[r²SCAN+rVV10] SnY₄AsTe₂ [P2/m]: bulk modulus = 67 GPa
[r2SCAN meta-GGA] Au₄Pd₅ [C2/m]: bulk modulus = 170 GPa
[r2SCAN meta-GGA] Al₂CuRh₂CoTi₂ [P-4m2]: bulk modulus = 184 GPa
[r2SCAN meta-GGA] ZrNb3C4 [R-3m]: bulk modulus = 291 GPa
[r2SCAN meta-GGA] Rb2B12H12 [Fm-3]: bulk modulus = 12 GPa
[r²SCAN+U+rVV10] NiBr₂ [R-3m]: bulk modulus = 28 GPa; vs lab value: bulk modulus = 26.8 GPa
[r2SCAN meta-GGA] MgCoSb [P4/nmm]: bulk modulus = 80 GPa
[r²SCAN+rVV10] Nb₈PtS₂₀ [C2/m]: bulk modulus = 42 GPa
[r2SCAN meta-GGA] Ho2Mn12P7 [P-6]: bulk modulus = 89 GPa
[r2SCAN meta-GGA] InAu₂Ca₂ [P4/mbm]: bulk modulus = 56 GPa
[r2SCAN meta-GGA] Mg2Pd5Pt4 [P-1]: bulk modulus = 178 GPa
[r2SCAN meta-GGA] RbLiMgS2 [I-4m2]: bulk modulus = 28 GPa